{"compound": "K₄HgP₂(112̄0) surface", "space_group": "R3̄m", "system": "5.6 Å film", "method": "PET-OMat-S (machine-learned potential)", "E_surf [J/m2]": 0.21}
{"compound": "w-BN", "space_group": "P63mc", "system": "(10-10) surface, 11.0 Å film", "method": "non-SCC DFTB+LJ (tight binding)", "E_surf [J/m2]": 1.16}